Simulation summary

optB88-vdW//rev-vdW-DF2 run on CH2CH2I adsorbed on Mo(110) precovered with 8.9 Cl per nm², 1.12 nm² cell (remark: the same calculation in rev-vdW-DF2 missed its lab check on clean surfaces; the layer rearranges into a higher form than its reference, and a lower one may exist; an adsorbed state may be short-lived) finished: coverage-induced change in adsorption energy from the clean surface (positive if weaker) = 1.45 eV
r²SCAN+rVV10//rev-vdW-DF2 run on Ru(CH2CHCH2)2(cod) adsorbed on Ru(0001) precovered with 1.9 CH2CHCH2 per nm², 1.59 nm² cell, cod: 1,5-cyclooctadiene (remark: the same calculation in rev-vdW-DF2 missed its lab check on clean surfaces; it may split as it lands) finished: coverage-induced change in adsorption energy from the clean surface (positive if weaker) = 0.27 eV